Computed values

Within r²SCAN, the barium tantalum oxide Ba₅Ta₆O₁₈ (space group Pmmm, orthorhombic) is found to have a shear modulus G of 107 GPa and a Young's modulus (Y) of 273 GPa.

Within r²SCAN, O₁₁Ta₂Te₂ (space group C2/c, monoclinic) is found to have a net magnetization of 0.0 μB per atom.

Within r2SCAN+D4, TeSO5 (space group P-1) is found to have a V/N of 13 Å³ per atom.

Hydrogen at an interstitial site in As₂BeGe (space group I-42d, tetragonal) was studied in the study of a defect (r2SCAN+rVV10, against HSE06's band edges), where its defect formation energy (DFE) with EF at the center of the band gap, under defect-favoring growth conditions equals 2.16 eV.

Within r²SCAN, a (130)-oriented surface of strontium tin oxide Sr₂SnO (space group Cmcm, orthorhombic) is found to have a vacuum work function of 2.9 eV.

Within r2SCAN+U, a (110)-oriented surface of alpha-MnMoO₄ is found to have a surface formation energy of 0.3 J/m^2.

S₃₈Ta₆TiV₁₂W (space group P3, trigonal) was studied in r²SCAN, where its ΔEf equals -1.1 eV per atom.

RuSbTe (space group Pnma, orthorhombic) was studied in r²SCAN, where its V/N equals 24 Å³ per atom.